Within r2SCAN meta-GGA, Y4MgRu2Zn (R-3m) is found to have an absorption of a small sphere in water (400 to 700 nm) of 16 μm²/μm³ and an absorption of a small sphere in water (700 to 1350 nm) of 8.2 μm²/μm³. Within r2SCAN meta-GGA, orthorhombic LaNi5Si2 (Immm, #71) is found to have an absorption of a small sphere in water (400 to 700 nm) of 20 μm²/μm³ and an absorption of a small sphere in water (700 to 1350 nm) of 4.6 μm²/μm³. tetragonal BaYIn2 (P4/mmm, #123) was studied in r2SCAN meta-GGA, where its absorption of a small sphere in water (400 to 700 nm) equals 21 μm²/μm³ and its absorption of a small sphere in water (700 to 1350 nm) equals 5.7 μm²/μm³. monoclinic CaCu3P2 (C2/m, #12) was studied in r2SCAN meta-GGA, where its absorption of a small sphere in water (400 to 700 nm) equals 12 μm²/μm³ and its absorption of a small sphere in water (700 to 1350 nm) equals 5.4 μm²/μm³. Within r2SCAN meta-GGA, hexagonal UCoGe (P63/mmc, #194) is found to have an absorption of a small sphere in water (400 to 700 nm) of 12 μm²/μm³ and an absorption of a small sphere in water (700 to 1350 nm) of 3.4 μm²/μm³. Within r2SCAN meta-GGA, tetragonal Ca2Pd7InP3 (I-4m2, #119) is found to have an absorption of a small sphere in water (400 to 700 nm) of 22 μm²/μm³ and an absorption of a small sphere in water (700 to 1350 nm) of 6.4 μm²/μm³. orthorhombic Mg2Pt3In (Cmmm, #65) was studied in r2SCAN meta-GGA, where its absorption of a small sphere in water (400 to 700 nm) equals 20 μm²/μm³ and its absorption of a small sphere in water (700 to 1350 nm) equals 4.9 μm²/μm³. monoclinic Mg2ZrPd8 (C2/m, #12) was studied in r2SCAN meta-GGA, where its absorption of a small sphere in water (400 to 700 nm) equals 13 μm²/μm³ and its absorption of a small sphere in water (700 to 1350 nm) equals 4.6 μm²/μm³.